First-principles data

HSE06 hybrid DFT predicts that a neutral Nb-site vacancy (VNb) (14-fold site) in Nb3Mo2 intermetallic (#139) (in the molybdenum-rich limit, using a cell of 25 atoms) (remark: doubtful: it includes the strain energy of another functional's geometry) has a formation energy E_f of 4.27 eV.